With r2SCAN-D4/SMD//B3LYP-D4, we obtain for the conversion of Al(OH)2(OAlF(OH)(H2O))(H2O) into AlFCl(OH)(H2O) and Al(OH)3(H2O) by reaction with HCl in water (non-ionized species at 1 mol·L⁻¹ in pure water, solvent not modeled explicitly) (remark: checked against only a few measurements) a Gibbs energy of reaction at 25 °C of 7.7 kJ/mol.
With ωB97M-V/C-PCM//B3LYP-D4, we obtain for the reaction of Si(OH)3(N(SiH3)2) with NH2OH in water to yield Si(OH)3(ONH2) and SiH3(NHSiH3) (non-ionized species at 1 mol·L⁻¹ in pure water, solvent not modeled explicitly) (remark: checked against only a few measurements) a Gibbs energy of reaction at 25 °C of -25.2 kJ/mol.
With DLPNO-CCSD(T)/CBS//B3LYP-D4 plus ωB97M-V/SMD solvation, we obtain for the solution-phase reaction HF + InCl2(NH2)(H2O) → NH3 + InFCl2(H2O) (solvent: water) (non-ionized species at 1 mol·L⁻¹ in pure water, solvent not modeled explicitly) (remark: checked against only a few measurements; the continuum hydrates HF too weakly) a Gibbs energy of reaction at 25 °C of 10.8 kJ/mol.
Calculations on the aqueous reaction CH3C(O)OOH + SiH(GeH3)(SiH3)2 → CH3COOH + Si(OH)(GeH3)(SiH3)2 (undissociated molecules at 1 mol/L in pure water, no explicit solvent) with ωB97M-V/SMD//B3LYP-D4 (remark: checked against only a few measurements) yield a Gibbs energy of reaction at 25 °C of -396.4 kJ/mol and an electronic energy of reaction of -404.1 kJ/mol.
With LC-ωPBE-D3(BJ)/SMD//B3LYP-D4, we obtain for the aqueous reaction CH3C(O)OOH + GeH(OH)(SiH3)2 → CH3COOH + Ge(OH)2(SiH3)2 (undissociated molecules at 1 mol/L in pure water, no explicit solvent) (remark: checked against only a few measurements) a Gibbs energy of reaction at 25 °C of -377.2 kJ/mol.
With r2SCAN-D4/SMD//B3LYP-D4, we obtain for the reaction of Si(NH2)3(N(SiH3)2) with NH2OH in water to yield Si(NH2)3(ONH2) and SiH3(NHSiH3) (non-ionized species at 1 mol·L⁻¹ in pure water, solvent not modeled explicitly) (remark: checked against only a few measurements) a Gibbs energy of reaction at 25 °C of -30.2 kJ/mol.
Calculations on the solution-phase reaction SiF2(NH2)2 + H2O → NH3 + SiF2(OH)(NH2) (solvent: water) (non-ionized species at 1 mol·L⁻¹ in pure water, solvent not modeled explicitly) with LC-ωPBE-D3(BJ)/SMD//B3LYP-D4 (remark: checked against only a few measurements) yield a Gibbs energy of reaction at 25 °C of -34.4 kJ/mol.
With r2SCAN-D4/SMD//B3LYP-D4, we obtain for the solution-phase reaction Si(CH3)(NH2)2(NHSiH3) + HF → SiF(CH3)(NH2)2 + SiH3(NH2) (solvent: water) (non-ionized species at 1 mol·L⁻¹ in pure water, solvent not modeled explicitly) (remark: checked against only a few measurements; the continuum hydrates HF too weakly) a Gibbs energy of reaction at 25 °C of -90.6 kJ/mol.